Simulation summary

## Ga2AlP3 (space group Cm), Cm order with 39% unlike pairs
PBE0@PBE results
calculated minimum direct energy gap: 2.998 eV

## Ba6SSe3Te2 (space group C2/m), -0.8% biaxial strain in the (100) plane
r2SCAN results
calculated minimum direct energy gap: 2.128 eV